Relaxed structures from a DFT study of MoO2Cl2 adsorbed on Mo(321) precovered with 12.6 NH per nm²

They can include metastable forms and reference structures, such as a clean host or a free molecule. Learned potentials proposed many of the starting structures, and made any amorphous part.

A slab (Cl2H14Mo67N14O2), relaxed in rev-vdW-DF2 with the first 30 atoms held:
99
Lattice="9.9571 0 0 -1.9914 11.1768 0 0 0 25" pbc="T T F"
Mo 0 0 6
Mo 7.966 1.863 6
Mo 5.974 3.726 6
Mo 3.983 5.588 6
Mo 1.991 7.451 6
Mo 0 9.314 6
Mo 2.987 0.532 6.841
Mo 0.996 2.395 6.841
Mo 8.961 4.258 6.841
Mo 6.97 6.121 6.841
Mo 4.978 7.983 6.841
Mo 2.987 9.846 6.841
Mo 5.974 1.065 7.683
Mo 3.983 2.927 7.683
Mo 1.991 4.79 7.683
Mo 0 6.653 7.683
Mo 7.966 8.516 7.683
Mo 5.974 10.379 7.683
Mo 8.961 1.597 8.525
Mo 6.97 3.46 8.525
Mo 4.978 5.322 8.525
Mo 2.987 7.185 8.525
Mo 0.996 9.048 8.525
Mo -0.996 10.911 8.525
Mo 3.983 0.266 9.366
Mo 1.991 2.129 9.366
Mo 0 3.992 9.366
Mo 7.966 5.854 9.366
Mo 5.974 7.717 9.366
Mo 3.983 9.58 9.366
Mo 6.951 0.814 10.186
Mo 4.964 2.675 10.192
Mo 2.972 4.54 10.185
Mo 0.981 6.401 10.174
Mo -1.012 8.269 10.181
Mo 6.958 10.127 10.182
Mo -0.001 1.333 11.049
Mo 7.964 3.182 11.041
Mo 5.967 5.046 11.045
Mo 3.988 6.904 11.038
Mo 1.982 8.778 11.036
Mo -0.003 10.642 11.053
Mo 4.97 0.031 11.909
Mo 2.989 1.903 11.931
Mo 0.999 3.76 11.906
Mo -0.994 5.608 11.878
Mo 6.975 7.471 11.906
Mo 4.979 9.337 11.896
Mo 8.065 0.499 12.781
Mo 6.056 2.362 12.8
Mo 4.064 4.226 12.812
Mo 2.075 6.087 12.782
Mo 0.083 7.945 12.78
Mo 8.036 9.808 12.795
Mo 0.996 1.199 13.644
Mo 8.948 3.034 13.638
Mo 6.956 4.888 13.622
Mo 4.989 6.791 13.635
Mo 2.965 8.576 13.594
Mo 0.984 10.499 13.635
N 7.304 1.662 14.274
N 5.278 3.501 14.308
N 3.237 5.336 14.322
N 1.215 7.156 14.317
N -0.728 9.071 14.298
N 7.256 10.946 14.288
Mo -0.235 5.582 14.43
Mo 3.759 11.111 14.437
Mo 1.734 3.777 14.524
Mo 7.685 7.483 14.487
Mo 5.72 9.321 14.52
Mo 3.824 1.826 14.566
N 2.305 0.543 15.114
N 0.308 2.425 15.126
N 8.289 4.276 15.109
N 6.278 6.123 15.102
N 4.268 8.009 15.107
N 2.302 9.803 15.068
H 7.262 1.76 15.298
H 5.406 3.712 15.306
H 3.357 5.659 15.3
H 1.475 7.487 15.26
H -0.631 9.314 15.292
H 7.381 11.102 15.297
N 5.087 1.062 15.902
N 6.901 8.677 15.943
H 2.09 0.386 16.106
H 0.098 2.279 16.122
H 8.09 4.081 16.098
H 6.05 5.949 16.089
H 3.974 7.743 16.057
H 2.134 9.647 16.069
Cl 3.085 3.106 16.533
Cl -0.785 6.788 16.699
Mo 0.99 5.195 16.835
H 4.942 0.953 16.91
H 6.64 8.349 16.881
O 2.446 6.159 17.057
O 0.392 3.928 17.85

A slab (Cl2H14Mo67N14O2), relaxed in rev-vdW-DF2 with the first 30 atoms held:
99
Lattice="9.9571 0 0 -1.9914 11.1768 0 0 0 25" pbc="T T F"
Mo 0 0 6
Mo 7.966 1.863 6
Mo 5.974 3.726 6
Mo 3.983 5.588 6
Mo 1.991 7.451 6
Mo 0 9.314 6
Mo 2.987 0.532 6.841
Mo 0.996 2.395 6.841
Mo 8.961 4.258 6.841
Mo 6.97 6.121 6.841
Mo 4.978 7.983 6.841
Mo 2.987 9.846 6.841
Mo 5.974 1.065 7.683
Mo 3.983 2.927 7.683
Mo 1.991 4.79 7.683
Mo 0 6.653 7.683
Mo 7.966 8.516 7.683
Mo 5.974 10.379 7.683
Mo 8.961 1.597 8.525
Mo 6.97 3.46 8.525
Mo 4.978 5.322 8.525
Mo 2.987 7.185 8.525
Mo 0.996 9.048 8.525
Mo -0.996 10.911 8.525
Mo 3.983 0.266 9.366
Mo 1.991 2.129 9.366
Mo 0 3.992 9.366
Mo 7.966 5.854 9.366
Mo 5.974 7.717 9.366
Mo 3.983 9.58 9.366
Mo 6.961 0.829 10.176
Mo 4.961 2.681 10.187
Mo 2.971 4.543 10.198
Mo 0.973 6.403 10.203
Mo -1.01 8.254 10.183
Mo 6.957 10.127 10.166
Mo 0.01 10.632 11.019
Mo 0.013 1.324 11.054
Mo 7.956 3.209 11.059
Mo 5.97 5.057 11.065
Mo 3.965 6.916 11.056
Mo 1.976 8.777 11.05
Mo 4.956 9.351 11.837
Mo 4.98 0.032 11.883
Mo 2.993 1.909 11.895
Mo 0.988 3.771 11.925
Mo -0.987 5.631 11.929
Mo 6.974 7.485 11.932
Mo 8.011 0.499 12.74
Mo 8.055 9.781 12.75
Mo 6.07 2.358 12.799
Mo 4.082 4.216 12.816
Mo 2.071 6.065 12.839
Mo 0.078 7.938 12.837
Mo 0.971 1.113 13.506
Mo 8.942 3.023 13.613
Mo 4.937 6.795 13.625
Mo 2.927 8.684 13.627
Mo 0.946 10.537 13.592
Mo 6.958 4.939 13.657
N 7.255 10.928 14.205
N 7.231 1.575 14.318
N 5.406 3.606 14.277
N 3.361 5.417 14.297
N 1.382 7.311 14.304
N -0.646 9.186 14.295
Mo 3.729 1.77 14.399
Mo 5.752 9.328 14.38
Mo 3.793 11.167 14.546
Mo 1.746 3.604 14.603
Mo -0.223 5.557 14.64
Mo 7.745 7.458 14.657
N 0.297 2.268 15.045
N 8.254 4.223 15.107
N 6.244 6.163 15.122
N 4.243 8.037 15.065
N 2.242 9.951 15.123
H 9.395 0.009 15.195
H 7.468 1.856 15.281
H 5.258 3.575 15.296
H 3.301 5.465 15.324
H 1.342 7.351 15.333
H -0.643 9.304 15.319
N 2.999 2.718 15.91
H 0.031 1.989 15.998
N 0.996 4.798 15.993
N -1.013 6.774 16.024
O 6.758 8.797 16.034
H 8.037 4.004 16.087
H 5.998 5.987 16.104
H 4.066 7.841 16.059
H 2.022 9.723 16.1
Mo 5.484 10.259 16.75
O 8.627 0.335 16.92
H 3.027 2.595 16.928
Cl 5.593 0.739 16.972
H 0.995 4.793 17.019
H -1.016 6.829 17.049
Cl 4.448 8.82 18.311

A slab (Cl2H14Mo67N14O2), relaxed in rev-vdW-DF2 with the first 30 atoms held:
99
Lattice="9.9571 0 0 -1.9914 11.1768 0 0 0 25" pbc="T T F"
Mo 0 0 6
Mo 7.966 1.863 6
Mo 5.974 3.726 6
Mo 3.983 5.588 6
Mo 1.991 7.451 6
Mo 0 9.314 6
Mo 2.987 0.532 6.841
Mo 0.996 2.395 6.841
Mo 8.961 4.258 6.841
Mo 6.97 6.121 6.841
Mo 4.978 7.983 6.841
Mo 2.987 9.846 6.841
Mo 5.974 1.065 7.683
Mo 3.983 2.927 7.683
Mo 1.991 4.79 7.683
Mo 0 6.653 7.683
Mo 7.966 8.516 7.683
Mo 5.974 10.379 7.683
Mo 8.961 1.597 8.525
Mo 6.97 3.46 8.525
Mo 4.978 5.322 8.525
Mo 2.987 7.185 8.525
Mo 0.996 9.048 8.525
Mo -0.996 10.911 8.525
Mo 3.983 0.266 9.366
Mo 1.991 2.129 9.366
Mo 0 3.992 9.366
Mo 7.966 5.854 9.366
Mo 5.974 7.717 9.366
Mo 3.983 9.58 9.366
Mo 6.954 0.808 10.191
Mo 4.963 2.677 10.192
Mo 2.969 4.534 10.187
Mo 0.982 6.409 10.169
Mo -1.006 8.271 10.178
Mo 6.956 10.124 10.187
Mo 7.962 3.181 11.037
Mo 5.965 5.035 11.04
Mo 3.986 6.903 11.033
Mo 1.992 8.778 11.04
Mo -0.003 10.646 11.05
Mo -0.007 1.329 11.054
Mo 4.974 0.037 11.922
Mo 2.992 1.893 11.926
Mo 1.004 3.763 11.905
Mo -0.993 5.609 11.866
Mo 6.975 7.471 11.895
Mo 4.977 9.332 11.916
Mo 8.05 0.489 12.798
Mo 6.053 2.35 12.815
Mo 4.056 4.219 12.816
Mo 2.073 6.1 12.774
Mo 0.076 7.959 12.774
Mo 8.058 9.827 12.777
Mo 0.991 1.191 13.647
Mo 8.948 3.036 13.627
Mo 6.951 4.909 13.617
Mo 4.938 6.709 13.614
Mo 3.001 8.609 13.597
Mo 1.013 10.507 13.625
N 7.361 1.715 14.273
N 5.279 3.497 14.315
N 3.231 5.356 14.322
N 1.194 7.144 14.312
N -0.806 8.998 14.323
N 7.264 10.944 14.293
Mo -0.246 5.578 14.387
Mo 7.666 7.488 14.436
Mo 1.713 3.795 14.522
Mo 5.746 9.267 14.477
Mo 3.814 1.835 14.582
Mo 3.773 11.135 14.611
N 2.298 0.533 15.108
N 0.303 2.431 15.12
N 8.287 4.285 15.098
N 6.28 6.155 15.103
N 4.298 7.949 15.079
N 2.292 9.795 15.086
H 1.496 7.482 15.238
H 7.324 1.747 15.301
H 5.414 3.716 15.31
H 3.304 5.654 15.313
H -0.557 9.351 15.257
H 7.287 11.138 15.303
N 5.041 10.401 15.942
N 5.017 1.117 15.973
H 4.008 7.746 16.045
H 2.095 0.371 16.102
H 0.094 2.305 16.12
H 8.091 4.074 16.084
H 6.05 5.966 16.086
H 2.089 9.592 16.073
Cl 3.046 3.13 16.523
Cl -0.957 6.933 16.668
Mo 0.839 5.308 16.811
H 4.991 1.167 16.996
O 2.328 6.216 17.036
H 4.938 10.273 16.954
O 0.279 3.998 17.79

A slab (H14Mo66N14), relaxed in rev-vdW-DF2 with the first 30 atoms held:
94
Lattice="9.9571 0 0 -1.9914 11.1768 0 0 0 25" pbc="T T F"
Mo 0 0 6
Mo 7.966 1.863 6
Mo 5.974 3.726 6
Mo 3.983 5.588 6
Mo 1.991 7.451 6
Mo 0 9.314 6
Mo 2.987 0.532 6.841
Mo 0.996 2.395 6.841
Mo 8.961 4.258 6.841
Mo 6.97 6.121 6.841
Mo 4.978 7.983 6.841
Mo 2.987 9.846 6.841
Mo 5.974 1.065 7.683
Mo 3.983 2.927 7.683
Mo 1.991 4.79 7.683
Mo 0 6.653 7.683
Mo 7.966 8.516 7.683
Mo 5.974 10.379 7.683
Mo 8.961 1.597 8.525
Mo 6.97 3.46 8.525
Mo 4.978 5.322 8.525
Mo 2.987 7.185 8.525
Mo 0.996 9.048 8.525
Mo -0.996 10.911 8.525
Mo 3.983 0.266 9.366
Mo 1.991 2.129 9.366
Mo 0 3.992 9.366
Mo 7.966 5.854 9.366
Mo 5.974 7.717 9.366
Mo 3.983 9.58 9.366
Mo 6.959 0.804 10.192
Mo 4.967 2.672 10.188
Mo 2.977 4.54 10.184
Mo 0.993 6.401 10.192
Mo -0.997 8.258 10.191
Mo 6.963 10.114 10.198
Mo -0.009 1.317 11.048
Mo 7.969 3.175 11.046
Mo 5.986 5.035 11.039
Mo 3.993 6.907 11.041
Mo 1.997 8.778 11.048
Mo -0.003 10.641 11.05
Mo 4.975 0.024 11.931
Mo 2.99 1.89 11.906
Mo 1.009 3.746 11.913
Mo -0.978 5.609 11.919
Mo 6.98 7.456 11.917
Mo 4.981 9.321 11.917
Mo 8.031 0.479 12.807
Mo 6.051 2.336 12.809
Mo 4.083 4.234 12.787
Mo 2.093 6.114 12.779
Mo 0.097 7.986 12.781
Mo 8.062 9.818 12.777
Mo 0.958 1.137 13.632
Mo 8.913 3.018 13.629
Mo 6.919 4.875 13.625
Mo 4.929 6.712 13.62
Mo 2.99 8.621 13.634
Mo 1.025 10.513 13.632
N 7.323 1.687 14.298
N 5.273 3.489 14.301
N 3.178 5.257 14.339
N 1.169 7.109 14.337
N 7.266 10.942 14.296
Mo 1.753 3.699 14.356
Mo -0.266 5.574 14.368
Mo 7.692 7.43 14.391
N -0.843 8.942 14.358
Mo 3.736 1.866 14.508
Mo 5.728 9.267 14.469
Mo 5.746 0.002 14.617
N 2.279 0.546 15.114
N 0.333 2.438 15.095
N 8.294 4.302 15.106
N 6.293 6.144 15.111
N 4.289 7.947 15.102
N 2.293 9.832 15.122
H 7.292 1.742 15.327
H 5.378 3.592 15.32
H 3.369 5.578 15.299
H 1.384 7.465 15.279
H -0.607 9.38 15.258
H 7.234 11.09 15.315
N 5.04 10.413 15.947
N 4.898 1.229 15.988
H 2.085 0.348 16.104
H 0.11 2.281 16.084
H 8.061 4.127 16.089
H 6.048 5.962 16.09
H 4.07 7.808 16.096
H 2.055 9.641 16.105
H 4.572 0.904 16.908
H 4.786 10.143 16.905
